According to DFT-r2SCAN, RhSn2 in I4/mcm has a density of states within about 0.4 eV of the Fermi level of 0.381 states/eV per atom.
At the optB88-vdW level, Cd substituting for Sb in Hf2Sb in I4/mmm (1 in 16) shows a density of states within about 0.4 eV of the Fermi level of 0.710 states/eV per atom.
According to rVV10, the point defect Ge_Sn (site 2 of 2) in Ti2Sn3Se10 in P-1, #2 (1-in-6 replacement) has a density of states within about 0.4 eV of the Fermi level of 0.447 states/eV per atom.
According to HISS, the point defect Mg_Zn in AuZnGe in F-43m, #216 (1-in-8 replacement) has a density of states within about 0.4 eV of the Fermi level of 0.239 states/eV per atom.